DFT results

crystal	space group	theory	magnetic polarization J [T]	spin polarization at the Fermi level [%]
CuMn4S8	F-43m	DFT-r2SCAN	0.65	91